Crystal, Space group, Functional, Result
monoclinic Fe2Ni3Pt, "C2/m, no. 12", r²SCAN, saturation magnetic polarisation Js 1.40 T; spin polarisation P(EF) -58 %
Mg2GaCrN4, Pmn21, r2SCAN shifted to the HSE06 gap, "refractive index along the a axis at 589 nm 3.09; refractive index along the b axis at 589 nm 3.07; n (E ∥ c, λ = 589 nm) 2.93"
monoclinic Mg3Pd6Al, "P2_1/m, no. 11", r²SCAN, formation energy per atom -0.69 eV per atom
rhombohedral LiIn2PuBr6, "R-3, no. 148", r2SCAN+rVV10, electron effective mass 18.00 m_0
orthorhombic La2CuScS5, "Pnma, no. 62", r²SCAN, electron effective mass 0.63 m_0
tetragonal Sc4MgPt5, "P4/mmm, no. 123", r²SCAN, orbital-resolved DOS at EF for Sc 3d (eV⁻¹ per Sc atom) 0.46; orbital-resolved DOS at EF for Pt 5d (eV⁻¹ per Pt atom) 0.22
tetragonal Ca2TiPt7P3, "I-4m2, no. 119", r²SCAN, elastic constant C11 233 GPa; elastic constant C12 120 GPa; elastic constant C13 134 GPa; elastic constant C33 253 GPa; elastic constant C44 62.5 GPa; elastic constant C66 43.3 GPa
orthorhombic YbAgGa2, "Pnma, no. 62", r²SCAN, DOS at the Fermi level 0.64 per eV per atom
hexagonal Mg2RhSi, "P6_3/mmc, no. 194", r²SCAN, V/N 16.7 Å³/atom
tetragonal BaAg6Si2, "P4/mmm, no. 123", r²SCAN, dNN(Si–Si) 2.47 angstrom; NN Ag–Si separation 2.64 angstrom; dNN(Ag–Ag) 2.85 angstrom; NN Ba–Ag separation 3.42 angstrom
tetragonal La2Pt3InSn4, "P-4m2, no. 115", r²SCAN, In 5s orbital occupancy per atom 1.0; mean energy of the filled indium 5s states measured from the Fermi level -6.68 eV; In 5p orbital occupancy per atom 2.1; mean energy of the filled indium 5p states measured from the Fermi level -4.10 eV; Sn 5s orbital occupancy per atom 1.3; mean energy of the filled tin 5s states measured from the Fermi level -8.07 eV
orthorhombic Y6GaAl2, "Immm, no. 71", r²SCAN, imaginary part of the interband dielectric function at 3 eV 9.2; imaginary part of the interband dielectric function at 5 eV 5.3
rhombohedral Pd3CuGa4, "R3, no. 146", r²SCAN, bulk modulus 142 GPa
Cs4PdP2S8, P-1, r2SCAN+rVV10, electron effective mass 3.90 m_0
monoclinic Na2PrErTe4, "P2/m, no. 10", r2SCAN+rVV10, V/N 31.9 Å³/atom
monoclinic CsSrSbSe4, "P2_1/m, no. 11", r2SCAN+rVV10, centre of gravity of the occupied Se 4p states with respect to the top of the valence band -1.54 eV
orthorhombic MnRh3Al4, "Pmmm, no. 47", r²SCAN, electric field gradient Vzz at Mn -2.90 ×10²¹ V/m²; asymmetry parameter of the electric field gradient at Mn 0.07; absolute value of the nuclear quadrupole coupling constant of manganese 23.1 MHz; highest zero-field quadrupole resonance frequency of the Mn nuclei 6.93 MHz
orthorhombic VIrP, "Pnma, no. 62", r²SCAN, hole effective mass along the a axis 0.62 m_0; mh* along c 1.6 m_0; hole eff. mass (b direction) 1.8 m_0
tetragonal Ba2Ag3Zn4In, "P-4m2, no. 115", r²SCAN, width of the hyperbolic region 0.00 eV; interband ε2 averaged over 800–2500 nm 45
ErNi4Cd, F-43m, r²SCAN, ε1 at 633 nm -12; ε2 at 633 nm 18
cubic TiFePtGa, "F-43m, no. 216", r²SCAN, formation energy per atom -0.62 eV per atom
RbKAl2Br8, R-3, r2SCAN+rVV10, E_above_hull 8 meV/atom; cohesive energy 3.33 eV per atom; density 3.33 g cm⁻³
BaLaMnO4, I4mm, r2SCAN+U, NN Mn–O separation 1.95 angstrom; NN La–O separation 2.33 angstrom; NN Ba–O separation 2.58 angstrom
Tl2NpTa3O12, R-3m, r2SCAN shifted to the HSE06 gap, "real part of the refractive index at 589 nm with the electric field perpendicular to c 2.23; n (E ∥ c, λ = 589 nm) 2.26"